- ordered InAs<sub>0.25</sub>P<sub>0.75</sub> in Amm2, No. 38: r2SCAN and r2SCAN+rVV10 maximum polar-mode LO frequency ω<sub>LO</sub> 335 cm⁻¹
- Sb2Se3 in Fdd2: HSE06+SOC intrinsic Seebeck coefficient at 300 K with DOS scattering -312 μV K⁻¹, intrinsic Seebeck coefficient at 600 K with DOS scattering -194 μV K⁻¹, intrinsic Seebeck coefficient at 900 K with DOS scattering -143 μV K⁻¹
- BaB<sub>2</sub>S<sub>4</sub> in R-3c, No. 167: r2SCAN+rVV10 vibrational contribution to the free energy at 50 K 63 meV per atom, vibrational contribution to the free energy at 100 K 58 meV per atom, vibrational contribution to the free energy at 200 K 42 meV per atom, vibrational contribution to the free energy at 298 K 17 meV per atom, vibrational contribution to the free energy at 600 K -94 meV per atom, vibrational contribution to the free energy at 1000 K -297 meV per atom
- CaCuAs in P6<sub>3</sub>/mmc, No. 194: r2SCAN+SOC (remark: The undoped crystal's own electrons and holes change the coefficient by 10 μV/K or more up to 10¹⁹ per cm³ at 300 K, up to 10¹⁹ at 600 K and up to 10²⁰ at 900 K, and the second set's often at heavier doping and lower temperature too. Those values hang on the gap, and on giving electrons and holes the same relaxation time. r2SCAN usually makes a gap too narrow. HSE06 gives these bands a gap of 0.48 eV) Seebeck coefficient S of the undoped material at 300 K 71 μV K⁻¹, Seebeck coefficient S of the undoped material at 600 K 56 μV K⁻¹, Seebeck coefficient S of the undoped material at 900 K 47 μV K⁻¹
- CuGeSiP3 in Cm: r2SCAN+SOC (remark: The undoped crystal's own electrons and holes change the coefficient by 10 μV/K or more up to 10²⁰ per cm³ at 300 K, up to 10²⁰ at 600 K and up to 10²⁰ at 900 K, and the second set's often at heavier doping and lower temperature too. Those values, of which some even have their sign reversed, hang on the overlap, and on giving electrons and holes the same relaxation time. r2SCAN can close a real gap. HSE06 gives these bands a gap of 0.37 eV) intrinsic thermopower along the most conductive direction at 300 K -5 μV K⁻¹, intrinsic thermopower along the most conductive direction at 600 K -17 μV K⁻¹, intrinsic thermopower along the most conductive direction at 900 K -27 μV K⁻¹, intrinsic Seebeck coefficient along the second most conductive axis at 300 K -83 μV K⁻¹, intrinsic Seebeck coefficient along the second most conductive axis at 600 K -51 μV K⁻¹, intrinsic Seebeck coefficient along the second most conductive axis at 900 K -36 μV K⁻¹
- InTeI in P2<sub>1</sub>/c, No. 14: r2SCAN+rVV10 vibrational contribution to the free energy at 50 K 15 meV per atom, vibrational contribution to the free energy at 100 K 5 meV per atom, vibrational contribution to the free energy at 200 K -30 meV per atom, vibrational contribution to the free energy at 298 K -77 meV per atom, vibrational contribution to the free energy at 600 K -264 meV per atom, vibrational contribution to the free energy at 1000 K -573 meV per atom
- Sm<sub>2</sub>ZrS<sub>5</sub> in Pnma, No. 62, for T = 600 K: DFT (r2SCAN) lattice component of thermal conductivity (κ<sub>l</sub>) 1.6 W m⁻¹ K⁻¹, isotopically pure κ<sub>ph</sub> 1.6 W m⁻¹ K⁻¹, phonon thermal conductivity for a grain size of 100 nm 1.3 W m⁻¹ K⁻¹, lattice thermal diffusivity 0.83 mm²/s, constant-volume volumetric heat capacity ρc_v 1.92 MJ/(m³ K), heat-capacity-weighted anharmonic linewidth (% of frequency) 3.7
- GeRuSe in Pmn21, electrons: HSE06+SOC S at carrier concentration 1e+18 cm⁻³ and T = 900 K -593 μV K⁻¹, S at carrier concentration 1e+19 cm⁻³ and T = 900 K -473 μV K⁻¹, S at carrier concentration 1e+20 cm⁻³ and T = 900 K -282 μV K⁻¹, S at carrier concentration 1e+21 cm⁻³ and T = 900 K -122 μV K⁻¹